{"formula": "neutral complex [Ge(OH)2(H2O)] in water", "case": "trigonal-pyramidal geometry, singlet state", "xc": "ωB97M-V/SMD//B3LYP-D4 with no outer waters", "WBI(Ge–OH)": 0.78, "Ge–OH2 Wiberg bond index": 0.30}